First-principles data

| Formula | Symmetry | Method | Lowest optical phonon at the zone centre (negative if imaginary) [cm⁻¹] |
|---|---|---|---|
| Li2Ga | Cmcm, no. 63 | r²SCAN | 70.05 |